Computed values

compound	case	functional	remark	result
β-Si3N4(0001) with 6.0 NH2 and 6.0 NH per nm²	surface N atom (bonded to 2 Si, and to Hf of the adsorbate; 1.5 Å below the adsorbate-free surface's top heavy atom) beside the adsorbed product of the step Hf-N-H* + AlCl3 → Hf-N-AlCl2* + HCl (earlier: HfCl4 binds at N-H and loses Cl as HCl, then NH3 replaces the grafted group's Cl with NH2, releasing HCl (three times)), coverage 0.67 per nm²	r²SCAN ΔSCF on r²SCAN+rVV10 geometries	its lab check passed, but had no case like this; the product may have lower forms	N 1s binding energy (referenced to the vacuum level of the adsorbate-free surface, calibrated to one measured line) 399.48 eV; N 1s core-level shift with respect to the substrate line -0.94 eV; N 1s initial-state shift vs. the substrate line -0.85 eV; final-state contribution to the N 1s core-level shift relative to the substrate peak -0.09 eV
clean wurtzite ZnO(10-10)	N atom (in C9H24HfN3; bonded to 2 C and Hf) of the adsorbed product of the step Hf(NEtMe)4 → Hf(NEtMe)3* + NEtMe*, coverage 0.75 per nm²	r²SCAN ΔSCF on r²SCAN+rVV10 geometries	its lab check passed, but had no case like this; the product may have lower forms	N 1s binding energy (referenced to the vacuum level of the adsorbate-free surface, calibrated to one measured line) 402.82 eV
bare Ru(0001)	N atom (bonded to 2 C, and to Ru of the surface) of intact adsorbed imidazole, coverage 0.99 per nm²	PBEsol ΔSCF on r²SCAN+rVV10 geometries	its lab check passed, but had no case like this	nitrogen 1s electron binding energy below the Fermi level after calibration against a single experimental peak 398.26 eV
hydroxylated m-HfO2(-111) slab with 2.3 singly coordinated and 2.3 bridge-bonded OH groups per nm² of surface	N atom (bonded to 2 C and Zr, and to Hf of the surface) of intact adsorbed ZrCp(NMe2)3, coverage 0.76 per nm²	r²SCAN ΔSCF on r²SCAN+rVV10 geometries	its lab check passed, but had no case like this	N 1s binding energy (referenced to the vacuum level of the adsorbate-free surface, calibrated to one measured line) 403.09 eV
GaN(10-10) surface with every topmost Ga capped by one NH2 and every topmost N by one H	surface N atom (bonded to 2 H and Ga, and to Mo of the adsorbate; 0.2 Å above the adsorbate-free surface's top heavy atom) beside the adsorbed product of the step N-H* + MoO2Cl2 → N-MoO2Cl* + HCl, coverage 1.01 per nm²	HSE06 ΔSCF on r²SCAN+rVV10 geometries	its lab check passed, but had no case like this; the product may have lower forms	N 1s binding energy (referenced to the vacuum level of the adsorbate-free surface, calibrated to one measured line) 402.91 eV; N 1s core-level shift with respect to the substrate line 1.73 eV
α-cristobalite SiO2(101) with 4.9 Q³ silanols/nm²	N atom (in C6H15HfN2; bonded to 2 C and Hf) of the adsorbed product of the step O-Hf(NEtMe)3* → O-Hf(NEtMe)(NMeCHMe)* + HNEtMe (earlier: Hf(NEtMe)4 binds at O-H and loses NEtMe as HNEtMe), coverage 0.61 per nm²	HSE06 ΔSCF on r²SCAN+rVV10 geometries	its lab check passed, but had no case like this; the product may have lower forms	N 1s binding energy (referenced to the vacuum level of the adsorbate-free surface, calibrated to one measured line) 402.56 eV
hydroxylated α-Al2O3(0001), with 15.3 bridging OH per nm²	N atom (in C4H12NSi; bonded to 2 C and Si; accepting an H bond from O) of the adsorbed product of the step O-H* + SiMe2(NMe2)2 → O-SiMe2(NMe2)* + HNMe2, coverage 0.73 per nm²	HSE06 ΔSCF on r²SCAN+rVV10 geometries	its lab check passed, but had no case like this; the product may have lower forms	N 1s binding energy (referenced to the vacuum level of the adsorbate-free surface, calibrated to one measured line) 402.97 eV
TiN(001)/a-HfO2/TiN(001) stack with 5.2 extra O atoms per nm²	N atom (bonded to 6 Ti at 2.08 to 2.33 Å; 3.0 Å from the defect's centre; 2.1 Å into the electrode from the electrode's outer plane) at O on N's site (4.3 Å into the electrode from the electrode's outer plane) in a stack	r²SCAN ΔSCF	atoms' shifts narrowly missed their lab check; one small model of the interface; the stack has a lower, rebuilt form	N 1s CEBE (zero at E_F, scale calibrated to one measured line) 397.00 eV; ΔE_B(N 1s) relative to the electrode-interior average without the defect -0.29 eV
OH- and H-passivated Si(100)-2×1 (one of each per dimer, OH lining one side of the row and H the other)	N atom (in C9H24HfN3; bonded to 2 C and Hf; one of 3 alike) of the adsorbed product of the step O-H* + Hf(NEtMe)4 → O-Hf(NEtMe)3* + HNEtMe, coverage 0.85 per nm²	HSE06 ΔSCF on r²SCAN+rVV10 geometries	its lab check passed, but had no case like this; the product may have lower forms	N 1s binding energy (referenced to the vacuum level of the adsorbate-free surface, calibrated to one measured line) 402.50 eV
bare TiN(100)	N atom (in C2H6N; bonded to 2 C, and to Ti of the surface) of the adsorbed product of the step SiMe2(NMe2)2 → SiMe2(NMe2)* + NMe2*, coverage 0.86 per nm²	RPBE ΔSCF on r²SCAN+rVV10 geometries	its lab check passed, but had no case like this; the product may have lower forms	nitrogen 1s electron binding energy below the Fermi level after calibration against a single experimental peak 397.81 eV; N 1s core-level shift with respect to the substrate line 0.59 eV
clean AlN(10-10) slab	surface N atom (bonded to 3 Al, and to Hf of the adsorbate; level with the adsorbate-free surface's top heavy atom; one of 2 alike) beside intact adsorbed HfCl4, coverage 1.08 per nm²	HSE06 ΔSCF on r²SCAN+rVV10 geometries	its lab check passed, but had no case like this	N 1s binding energy (referenced to the vacuum level of the adsorbate-free surface, calibrated to one measured line) 401.46 eV; N 1s core-level shift with respect to the substrate line 0.34 eV
adsorbate-free (111) surface of CoSi2 with Si/Co/Si as its top three atomic layers	N atom (bonded to 2 C and Si, and to Si of the surface) of intact adsorbed SiMe3(NMe2), coverage 0.91 per nm²	RPBE ΔSCF on r²SCAN+rVV10 geometries	its lab check passed, but had no case like this	nitrogen 1s electron binding energy below the Fermi level after calibration against a single experimental peak 399.61 eV
TiN(001)/a-ZrO2/TiN(001) stack with 5.2 extra O atoms per nm²	N atom (bonded to 5 Ti at 1.98 to 2.44 Å; 2.7 Å from the defect's centre; in the electrode's outer plane) at interstitial O (1.9 Å into the amorphous ZrO2 from the electrode's outer plane) in a stack	LAK ΔSCF on r²SCAN geometries	atoms' shifts narrowly missed their lab check; one small model of the interface; includes a wider rearrangement of the stack	N 1s CEBE (zero at E_F, scale calibrated to one measured line) 395.96 eV; ΔE_B(N 1s) relative to the electrode-interior average without the defect -1.26 eV
pristine surface of amorphous InGaZnO4	N atom (in C6H16NSi; bonded to 2 C and Si, and to Ga of the surface) of reacted SiH3(NiPr2) (split into C6H16NSi (on Ga and O) and H (on Zn)), coverage 0.86 per nm²	PBEsol ΔSCF on r²SCAN+rVV10 geometries	its lab check passed, but had no case like this; one small patch, and a learned potential made the glass; other products may be lower	N 1s binding energy (referenced to the vacuum level of the adsorbate-free surface, calibrated to one measured line) 405.72 eV
ZrO2(-111) (monoclinic, hydroxylated, bridging OH at 4.5 nm⁻²)	N atom (bonded to 2 C, and to Zr of the surface) of intact adsorbed pyridine, coverage 0.75 per nm²	PBEsol ΔSCF on r²SCAN+rVV10 geometries	its lab check passed, but had no case like this	N 1s binding energy (referenced to the vacuum level of the adsorbate-free surface, calibrated to one measured line) 404.57 eV
bare Cu(111) surface	N atom (in C4H13AlN; bonded to 3 C and Al) of reacted AlH3(NEtMe2) (split into C4H13AlN (on Cu) and H (on Cu)), coverage 1.14 per nm²	r²SCAN ΔSCF on r²SCAN+rVV10 geometries	its lab check passed, but had no case like this; other products may be lower; the hole is probably overscreened in this small cell	nitrogen 1s electron binding energy below the Fermi level after calibration against a single experimental peak 401.21 eV